Simulation summary

Sn_Ni at the NiAl(110)/α-quartz SiO₂(0001) coincidence interface with O-terminated SiO₂, energetically preferred site, 1.74 nm² of interface per solute atom, 15:8 surface cells matched at 30°, mismatch strain of 2.9% and 0.8% taken up by SiO₂ by r2SCAN (remark: an idealized interface, with no sites tried inside the SiO2; the partner has distorted) -> closest Sn-Ni separation at the solute atom 2.48 Å, closest Sn-Al separation at the solute atom 2.83 Å, closest Sn-O separation at the solute atom 3.19 Å, q_Bader of the Sn solute -0.02 e, V_Voronoi of the Sn solute 18.0 Å³